Within DFT-r2SCAN, YCoSi₂(001) surface [Immm, No. 71] (NSP calculation) is found to have a surface energy of 1.59 J/m².